First-principles data

AuCdIn₈ (space group C222) | LDA (remark: doubtful: it includes the strain energy of another functional's geometry) | formation energy 0.0 eV per atom
moncheite (platinum ditelluride) | r²SCAN+rVV10 (remark: without LO-TO splitting) | highest zone-center phonon 169 cm⁻¹
Cd₅S₂Se₂Te (space group I4mm) | PET-MAD-S 1.6 (machine-learned potential) | formation energy -0.6 eV per atom
MnFe (space group P4/mmm) | PBE (remark: doubtful) | volume 10 Å³ per atom
NbMoS₂Se₂, 2D sheet | PBEsol (remark: doubtful) | work function 5.7 eV
Sr₂NbTiO₆ (space group P4/mmm), biaxial ε∥ = +4.5%, (100) plane | LDA | lattice constant c 8.204 Å | density 5.266 g/cm³ | mean distance to the nearest neighbour 2.133 Å | shortest distance from O to its first shell of neighbours 1.927 Å | longest distance from O to its first shell of neighbours 2.054 Å | strain normal to the (100) plane -1.965 %
Fe2Si3 (space group P-4c2), +1.5% uniaxial strain along [100], other dimensions held | PET-OMAD-S (machine-learned potential) (remark: doubtful) | energy relative to the unstrained cell 1.547 meV/atom | uniaxial stress, positive in tension 4.332 GPa
EuAg₆In₆ (space group Immm) | PBE+U | formation energy -0.2 eV per atom
AuCu₅Sn₆ (space group C2/m) | PBE | shortest distance from Cu to its first shell of neighbours 2.527 Å | longest distance from Cu to its first shell of neighbours 2.819 Å
Pb₂CdFeO₄ (space group Pmmm) | PBEsol | magnetic moment 0.4 μB per atom
B3Al2As5 (space group C2) | PBE | static dielectric constant 12
W2SSe3, sheet, +3% uniaxial strain in its plane, at right angles to a shortest lattice vector, other dimensions held | HSE06@PBE (remark: doubtful) | electron affinity 3.4 eV
HfZrTi₂O₈ (space group C222) | HSE03 | calculated smallest direct gap 3.444 eV
In2GaSe3, sheet, -1% uniaxial strain along a shortest lattice vector | WC | electron effective mass 0.17 electron masses
FeCo₂Ni (space group C2/m) | MACE-MPA-0 (machine-learned potential) (remark: without LO-TO splitting) | highest zone-center phonon 272 cm⁻¹
KNbSe₃ (space group R3m) | PBEsol (remark: doubtful: the cell is unstable against strain in DFT) | elastic constant C11 66.31 GPa | elastic constant C12 50.17 GPa | elastic constant C13 31.86 GPa | elastic constant C33 63.96 GPa | elastic constant C44 -36.75 GPa